Computed values

Crystal, Space group, System, Method, Sb IS vs. InSb [mm/s], e²qQ for Sb [mm/s], Electric field gradient V_zz at Sb [×10²¹ V/m²], Asymmetry parameter of the electric field gradient at Sb
Sc8Sb3PTe4, "R-3m, #166", 121Sb Mössbauer spectrum, r²SCAN, 1.54, 0.19, -0.44, 0.26